Calculated properties

At the TASK level, the (100) surface of YFeCrSi2 [I-4m2] (5.8 Å film) shows a net spin moment of 1.14 μ_B/atom.

At the r2SCAN+D3(BJ) level, a two-dimensional (2D) nanosheet of HfPtS3Se [Pm] (1 monolayer) shows a computed Eg^dir of 1.470 eV.